DFT results

Formula & Space group & Case & Functional & Theoretical band-gap energy [eV] & experimental value \\
\hline
PtGe$_2$ & Fm$\bar{3}$m, no. 225 & (311) facet, 9.0 Å film & HSE06 & 0.00 & bulk PtGe2 (Pnnm): band gap = 0 eV (metallic, no gap) \\
Co$_3$RhAs$_4$P$_4$ & P1, no. 1 & - & PBEsol & 0.36 & - \\